DFT results

Formula, Case, Functional, Remark, Result
"hydroxylated α-Al2O3(0001), with 15.3 bridging OH per nm²", "gain peak (mostly the O-H stretch of hydrogen-bonded OH bonded to two Al) in the infrared difference spectrum (after less before, reacting groups only, field normal to the surface, 20 cm-1 line width) of the step O-H* + SiMe3(NMe2) → O-SiMe3* + HNMe2, 1.4 nm² cell", r2SCAN+rVV10, such values missed their lab check in r2SCAN+rVV10; the product may have lower forms, harmonic wavenumber 3778 cm-1
"NH2/NH-terminated β-Si3N4(0001) (6.0 NH2 nm⁻², 6.0 NH nm⁻²)", "band of the rock of NH2 bonded to Si (one mode per cell) at the reacting site before the step N-MoCl4* + NH3 → N-MoCl3(NH2)* + HCl (earlier: MoCl5 binds at N-H and loses Cl as HCl; one surface proton had also moved), 1.5 nm² supercell", r2SCAN+rVV10, "such values missed their lab check in r2SCAN+rVV10; less sure, as it couples to atoms that were held", harmonic wavenumber 881 cm-1; harmonic wavenumber with D in place of H 663 cm-1